Computed values

| formula | symmetry | method | result |
|---|---|---|---|
| Pt8Ti2Ge | Immm | DFT-r2SCAN | ε2 at 3 eV excluding the intraband (Drude) term 25; ε2 at 5 eV excluding the intraband (Drude) term 8.2 |
| Mg7(HPO4)4(PO4)2 | P-1 | DFT-r2SCAN | 44 component of the elastic stiffness tensor in Voigt notation 66.2 GPa; 55 component of the elastic stiffness tensor in Voigt notation 54.8 GPa; 66 component of the elastic stiffness tensor in Voigt notation 52.6 GPa; 14 component of the elastic stiffness tensor in Voigt notation -10.1 GPa; 15 component of the elastic stiffness tensor in Voigt notation -3.6 GPa; 16 component of the elastic stiffness tensor in Voigt notation 7.5 GPa |
| Ga3PtY4 | Imm2 | DFT-r2SCAN | shortest Ga–Ga distance 2.56 angstrom; dNN(Pt–Ga) 2.78 angstrom; dNN(Y–Ga) 2.99 angstrom; dNN(Y–Pt) 2.99 angstrom |
| Cu2V | P6/mmm | DFT-r2SCAN | ε2 at 0.5 eV excluding the intraband (Drude) term 23; ε2 at 0.75 eV excluding the intraband (Drude) term 32; ε2 at 1 eV excluding the intraband (Drude) term 53; ε2 at 1.25 eV excluding the intraband (Drude) term 51; ε2 at 1.5 eV excluding the intraband (Drude) term 39; ε2 at 2 eV excluding the intraband (Drude) term 42 |
| Sr3Ba2As3 | P6_3/mcm | r2SCAN+rVV10 | d ln μ/d ln V of the magnetic moment μ -0.28; B 29.8 GPa |
| SrY2Te4 | Cmcm | r2SCAN+rVV10 | dE_g/dP -78.2 meV/GPa; computed dE_g/d ln V 3.53 eV; computed direct-gap volume deformation potential aV 1.57 eV; B 45.1 GPa |
| HfU2Rb2Se6 | C2/m | r2SCAN+rVV10 | net magnetization 0.00 μ_B/atom |
| Zn2PdRh | P4/mmm | DFT-r2SCAN | shear modulus 76.1 GPa; Young's modulus (Y) 200 GPa; negative ratio of transverse to axial strain 0.31; mass per unit volume 10.4 g/cc; B 180 GPa; elastic anisotropy (universal index) 0.54 |
| BaSeS | Cccm | DFT-HSE06 | computed electronic band gap 1.56 eV |
| C24H34CoN2O10 | P-1 | r2SCAN+rVV10 shifted to the HSE06 gap | photon energy at which the direct absorption coefficient reaches 1 μm⁻¹ 5.03 eV; computed onset energy in excess of the band gap Eg 0.81 eV; photon energy at which the direct absorption coefficient reaches 10 μm⁻¹ 7.13 eV; α_dir(589 nm) 0.00 per μm; ideal solar cell efficiency for a 0.5 μm thick absorber with direct absorption only 0.0 % |
| CoMgScY | P4mm | DFT-r2SCAN | worst-axis resistivity scaling figure of merit ρ0 × λ 50.3 ×10⁻¹⁶ Ω m²; transport spin polarization 87 % |
| BaNi2F8 | C2 | r2SCAN+U | mean Ni spin moment together with the spin it induces in its surroundings 1 Bohr magnetons |